First-principles data

palladium germanide Pd2Ge3 (P63/mmc) | PET-OMat-S (machine-learned potential) (remark: without LO-TO splitting) | highest optical phonon frequency at Γ: 192 1/cm